Calculated properties

With r²SCAN, we obtain for Ra2LaBiO6 (C2/m) a density of 8.45 g/cm³, a decomposition energy (negative if stable) of -100 meV/atom and an E_coh per atom of 5.17 eV per atom. With r²SCAN, we obtain for V4C3 (Pm-3m) a V/N of 9.9 Å^3/atom. With r²SCAN, we obtain for Ti2B2H3 (R-3m) a bulk modulus K of 215 GPa. With r²SCAN, we obtain for Be3Mg2YSi3 (P-6m2) a formation energy from the elements of -0.22 eV per atom. With r2SCAN+rVV10, we obtain for VNb3S6 (P6322) (remark: the magnetic order is undecided) a maximum local moment m_max of 1.76 μB, a magnetic polarization J of 0.00 T, a magnitude of the spin polarization at the Fermi level of 0.0 % and an energy change from FM to the most stable non-FM ordering of -4 meV per magnetic atom. Calculations on BaAgF4 (I4/mcm) with GGA-PBE yield a magnetic moment of 0.00 Bohr magnetons per atom. With r2SCAN+D3, we obtain for beta-CdO2H2 a formation energy from the elements of -1.18 eV per atom. Experimentally, CdO2H2 (P-3m1) has a formation enthalpy of -560.7 kJ/mol, or -1.162 eV/atom (298.15 K, precipitated). With r2SCAN+rVV10, we obtain for Ba2GeSe4 (P21/m) a computed energy band gap of 1.81 eV. Calculations on Mn2O4H (Cc) with r2SCAN+U yield a formation energy from the elements of -1.73 eV per atom. With r²SCAN, we obtain for Mn6LaSiO12 (R-3) a computed energy band gap of 0.00 eV. Calculations on Ru4Cu3O12 (Cmmm) with r²SCAN yield a density of 6.22 g/cm³, a decomposition energy (negative if stable) of 85 meV/atom and an E_coh per atom of 4.67 eV per atom. With r²SCAN, we obtain for Bi4PbIn4 (P3m1) a V/N of 39.0 Å^3/atom. With r²SCAN, we obtain for Cu3KO4 (Cmmm) a formation energy from the elements of -0.90 eV per atom. With r2SCAN+U, we obtain for Sr2MnAlO5 (Pnma) a computed energy band gap of 1.48 eV. With HSE, we obtain for Mg2P2O7·2H2O (Imm2) a computed energy band gap of 7.40 eV. Calculations on VMn2F6 (P312) with r2SCAN+U yield a formation energy from the elements of -2.94 eV per atom.